TASK run on S on N's site with added H near the interface of Si3N4 on the polar faces of GaN, 3.9 Å into the GaN from interface 1, the Ga face, (0001), of GaN against Si3N4 (remark: one site in one model; the same calculation in HSE06 missed its lab check) finished: transition level above valence band of GaN (+2/0) = 2.18 eV
TASK run on interstitial O near the interface of Al2SiO5 on GaN(0001), 4.6 Å into the amorphous Al2SiO5 from interface 2, the N face, (000-1), of GaN against Al2SiO5, bonded to 2 Al + 1 O at charge 0, bonded to 2 Al at charge -2 (remark: one site in one model; a metastable level in HSE06; its depth differs with its charge; the same calculation in HSE06 missed its lab check) finished: transition level above valence band of GaN (0/-1) = 0.50 eV
hybrid DFT (HSE06) run on V_N–H complex near the pseudomorphic Al₀.₂₅Ga₀.₇₅N/GaN(0001) interface, 1.6 Å into the Al0.25Ga0.75N from interface 2, the N face, (000-1), of GaN against Al0.25Ga0.75N (remark: one site in one model; a metastable level; this method missed its lab check) finished: transition level above valence band of GaN (+1/0) = 2.03 eV
DFT (r2SCAN) run on N_O centre near the interface of Al₂O₃-capped GaN(0001), amorphous Al₂O₃ side of interface 1, 0.8 Å in, GaN Ga face (0001), bonded to 2 Al + 1 Ga (remark: one site in one model; the same calculation in HSE06 missed its lab check) finished: transition level above valence band of GaN (+1/0) = 0.23 eV, transition level above valence band of GaN (0/-1) = 0.78 eV